Calculated properties

## EtOH adsorbed on amorphous SiO2 with 2.1 OSiMe3 and 2.1 OH per nm², intact molecule, surface coverage 0.69 nm^-2
r2SCAN+rVV10 results
remark: distant slab atoms move, so it may depend on the cell's size; one small patch, and a learned potential made the glass; the surface is metastable, as it has a lower form
sum of the net atomic Bader charges over the adsorbate: 0.03 e
vacuum level shift upon adsorption: -0.28 eV

## CFO adsorbed on W(110)
rev-vdW-DF2 results
Bader net charge Q_ads: -1.24 e
adsorbate-induced work function change, one adsorbate per 1.14 nm²: 0.20 eV
maximum harmonic vibrational wavenumber of the adsorbate: 1024 cm⁻¹